{"compound": "orthorhombic YCrTiO5", "space_group": "Pbam, #55", "system": "temperature: 300 K", "method": "r²SCAN+U", "heat-carrier mean free path (median) [nm]": 30, "median group velocity of heat-carrying phonons [km s⁻¹]": 3.8, "median phonon scattering time for heat-carrying modes [ps]": 5.7}
{"compound": "tetragonal ZnMnWO6", "space_group": "P4_2nm, #102", "system": "temperature: 300 K", "method": "r²SCAN+U", "50% thermal conductivity accumulation frequency [cm-1]": 61, "90% thermal conductivity accumulation frequency [cm-1]": 167}
{"compound": "tetragonal Nb2Rh2InSb", "space_group": "I-42d, #122", "system": "conduction electrons", "method": "r²SCAN + spin-orbit coupling", "remark": "The undoped crystal's own electrons and holes change the coefficient by 10 μV/K or more up to 10¹⁸ per cm³ at 600 K and up to 10¹⁹ at 900 K, and the second set's often at heavier doping and lower temperature too. Those values hang on the gap, and on giving electrons and holes the same relaxation time. HSE06 gives these bands a gap of 0.82 eV", "S at carrier concentration 1e+18 cm⁻³ and T = 900 K [μV K⁻¹]": -74, "S at carrier concentration 1e+19 cm⁻³ and T = 900 K [μV K⁻¹]": -280, "S at carrier concentration 1e+20 cm⁻³ and T = 900 K [μV K⁻¹]": -226, "S at carrier concentration 1e+21 cm⁻³ and T = 900 K [μV K⁻¹]": -82}
{"compound": "orthorhombic SrGeOS", "space_group": "Pbcm, #57", "system": "temperature: 600 K", "method": "DFT (r2SCAN)", "50% thermal conductivity accumulation frequency at 100 nm grain size [cm-1]": 60, "90% thermal conductivity accumulation frequency at 100 nm grain size [cm-1]": 186}
{"compound": "orthorhombic Cu2SnSeS2", "space_group": "Cmc2_1, #36", "system": "conduction electrons", "method": "HSE06 + spin-orbit coupling", "S at carrier concentration 1e+18 cm⁻³ and T = 900 K [μV K⁻¹]": -306, "S at carrier concentration 1e+19 cm⁻³ and T = 900 K [μV K⁻¹]": -224, "S at carrier concentration 1e+20 cm⁻³ and T = 900 K [μV K⁻¹]": -135}
{"compound": "cubic Ba4Ir6O19", "space_group": "I23, #197", "method": "DFT (r2SCAN)", "N(EF) including spin-orbit coupling [per eV per atom]": 0.46}
{"compound": "hexagonal Ba2(NO3)(OH)3", "space_group": "P-62m, #189", "method": "DFT (r2SCAN)", "maximum polar-mode LO frequency ωLO [cm-1]": 3773}
{"compound": "orthorhombic Sc4Bi3Se", "space_group": "Cmmm, #65", "method": "DFT (r2SCAN)", "a-axis resistivity at 300 K [μΩ-cm]": 35, "b-axis resistivity at 300 K [μΩ-cm]": 31, "resistivity ρc at T = 300 K [μΩ-cm]": 32}